ScVSi (space group P4/nmm), no spin by r2SCAN+rVV10 → ΔE_f -0.68 eV per atom